Calculated properties

ZrCl4 (P2/c, monoclinic), +2.25% shear deformation between [010] and [001] by PBE+D3(BJ) → average nearest-neighbor distance ⟨dNN⟩ 2.395 angstrom, shortest bond length from Zr to its first coordination sphere 2.325 angstrom, d_max from Zr to its first coordination shell 2.686 angstrom
WSbBr (P-6m2, hexagonal), at the lattice parameters of WAsBr by rev-vdW-DF2 → average nearest-neighbor distance ⟨dNN⟩ 2.713 angstrom, ⟨dNN⟩ (Sb site, 3-fold coordination) 2.782 angstrom
Sn3ZnO4 (Pmm2, orthorhombic), +3% biaxial strain parallel to (001), zero out-of-plane strain by PBE+D3(BJ) → average nearest-neighbor distance ⟨dNN⟩ 2.145 angstrom, shortest bond length from O to its first coordination sphere 2.029 angstrom, d_max from O to its first coordination shell 2.298 angstrom
Pb2ZrTiO6 (Pmm2), +4.5% biaxial strain in the (001) plane by DFT-PBEsol (remark: doubtful: the cells may differ in a second way, such as a distortion that only some of them made, so their differences needn't come from the stated change) → average nearest-neighbor distance ⟨dNN⟩ 2.037 angstrom, shortest bond length from Ti to its first coordination sphere 1.766 angstrom, d_max from Ti to its first coordination shell 2.073 angstrom, perpendicular strain ε⊥ along the (001) normal -6.644 %
GdYPt2Sn2 (R3m), on the lattice of GdYPt2Bi2 by DFT-PBEsol → average nearest-neighbor distance ⟨dNN⟩ 2.873 angstrom, ⟨dNN⟩ (Sn site, 4-fold coordination) 2.887 angstrom
GaAlBAs3 (P3m1), +1.6% biaxial strain in the (0001) plane, other dimensions held by DFT-PBE → average nearest-neighbor distance ⟨dNN⟩ 2.306 angstrom, shortest bond length from Al to its first coordination sphere 2.434 angstrom, d_max from Al to its first coordination shell 2.474 angstrom
In3GaP4 (Amm2), +3.38% shear strain between [100] and [010] by DFT-PBEsol → average nearest-neighbor distance ⟨dNN⟩ 2.453 angstrom, shortest bond length from P to its first coordination sphere 2.389 angstrom, d_max from P to its first coordination shell 2.563 angstrom
PbCdS2O6 (Pm, monoclinic), +1.5% biaxial strain parallel to (001), zero out-of-plane strain by DFT-PBEsol → average nearest-neighbor distance ⟨dNN⟩ 1.729 angstrom, shortest bond length from O to its first coordination sphere 1.532 angstrom, d_max from O to its first coordination shell 1.555 angstrom